1. scheelite SrWO4 [I41/a], -1.5% biaxial strain in the (001) plane: DFT (PBEsol) electron effective mass m* 3.15 m_e
2. HfPtS4 [P2/m], -3.6% biaxial strain in the (100) plane: r2SCAN+rVV10 (remark: doubtful) electron effective mass m* 0.43 m_e
3. HgLi2SiTe4 [I-42m]: DFT (PBE) electron effective mass m* 0.13 m_e
4. GeSiN2O [P21], (001) in-plane biaxial strain of -2.4%: DFT-LDA electron effective mass m* 0.44 m_e
5. ordered In0.5Al1.5O3 [Cm]: DFT (PBE) electron effective mass m* 0.34 m_e
6. SnO2 [P6222]: r2SCAN meta-GGA electron effective mass m* 0.36 m_e; vs observed: SnO2 (P42/mnm): electron mass 0.3 m_e (density-of-states)
7. YTi2NbO8 [I-4]: DFT-LDA (remark: doubtful) electron effective mass m* 1.56 m_e
8. beta-Si3N4, at 9 gigapascals: DFT (PBE) electron effective mass m* 0.50 m_e; vs observed: Si3N4 (amorphous): electron mass 0.5 m_e (film, approximate value)
9. ordered Sc0.6Al0.4N [Immm]: DFT (PBE) (remark: doubtful) electron effective mass m* 0.36 m_e
10. AlAgTe2 [I-42d]: r2SCAN meta-GGA electron effective mass m* 0.13 m_e
11. InKClBr [Amm2]: rev-vdW-DF2 electron effective mass m* 0.37 m_e
12. Al2GaInO6 [R3], at 5 gigapascals: DFT (PBEsol) electron effective mass m* 0.31 m_e